DyYO<sub>2</sub>S [P3m1], temperature: 300, mass of: Dy, mass: 88.9 by Boltzmann equation in r2SCAN, with Dy's mass set to 88.9 -> coherence fraction κ<sub>C</sub>/(κ<sub>P</sub> + κ<sub>C</sub>) at 300 K from r2SCAN BTE calculations with one element's mass modified 1.00 %, Γ<sub>4ph</sub>/Γ<sub>total</sub> of heat-carrying phonons at 300 K (r2SCAN, BTE, mass of one element changed) 3.0 %, κ-weighted median phonon MFP at 300 K with mass substitution on one element (Boltzmann transport, r2SCAN meta-GGA) 63.3 nm, r2SCAN phonon thermal conductivity in the a direction at 300 K from Boltzmann transport theory with one element's mass artificially altered 18.00 W/mK, κ<sub>L</sub> along b at 300 K (r2SCAN, phonon BTE, modified mass for one element) 18.00 W/mK, r²SCAN Boltzmann transport lattice thermal conductivity κ<sub>lat</sub> along c at 300 K with an artificial mass for one element 12.98 W/mK
LuYO3 [P63cm] by DFT-r2SCAN -> formation energy -3.80 eV/atom
Cu<sub>2</sub>HgSiTe<sub>2</sub>S<sub>2</sub> [C2] by phonons at Γ and the response to a field (r2SCAN) -> static dielectric constant used in AMSET 15.4, effective polar-optical-phonon (POP) energy 16 meV
TaV<sub>2</sub>P [Cmcm], (1 1 3) slab by DFT-r2SCAN -> surface formation energy 2.84 J/m^2
PtTiO4 [Cmmm], temperature: 300, mass of: Pt, mass: 48.0 by Boltzmann equation in r2SCAN+U, with Pt's mass set to 48 -> κ<sub>l</sub>,avg (300 K, BTE, r2SCAN+U, mass of one element modified) 27.36 W/mK, largest principal value of the r2SCAN+U BTE lattice thermal conductivity tensor at 300 K after mass substitution on one element 43.70 W/mK, lattice thermal conductivity along the least conductive direction at 300 K (BTE, r2SCAN+U, atomic mass of one element modified) 18.57 W/mK, ratio of κ<sub>ph</sub> in the most conductive direction to that in the least conductive at 300 K with one element assigned a different mass (BTE, r2SCAN with Hubbard U) 2.35, average κ<sub>L</sub> without isotope scattering at 300 K (r2SCAN+U BTE, one element's mass changed) 27.67 W/mK, mean relative phonon linewidth at 300 K (BTE, r2SCAN+U, one element's mass changed) 1.65 %
Sr<sub>3</sub>Nb<sub>3</sub>Mo<sub>4</sub>S<sub>14</sub>F<sub>3</sub> [P-6], compare: elements by DFT-PBEsol -> V<sub>PBEsol</sub> 19.66 A^3/atom, PBEsol formation energy -1.656 eV/atom
Rb<sub>3</sub>LiBr<sub>4</sub> [C2/m] by r2SCAN+rVV10 -> formation energy -1.91 eV/atom
Ba<sub>3</sub>Ti<sub>2</sub>O<sub>7</sub> [Fmm2] by DFT-r2SCAN (remark: without LO-TO splitting) -> highest optical phonon frequency at Γ 616 cm-1